Computed values

- CaPd2AsP (I4mm): DFT (r2SCAN) states at the Fermi level 0.37 per eV per atom